Computed values

crystal & system & method & remark & result \\
\hline
gaseous B(iPr)2 & name: diisopropylboron & ωB97M-V//ωB97X-D3(BJ) & not checked against measurements & ionization energy (adiabatic) 5.56 eV \\
amorphous In-Zn oxide (In:Zn = 5:1) & O atom (of a hydroxyl; neighbours In at 2.18 Å (which has 6 O), In at 2.29 Å (6 O), In at 2.56 Å (6 O); H at 0.975 Å; 0.97 Å from the defect) at interstitial H (charge +1; as a hydroxyl; nearest metals Zn at 2.5 Å, In at 2.6 Å, In at 2.7 Å, In at 2.9 Å and In at 3.1 Å) & r²SCAN & such values missed their lab check; a learned potential made the glass & ¹⁷O quadrupole coupling constant (C_Q) -5.77 MHz; EFG tensor asymmetry 0.35 \\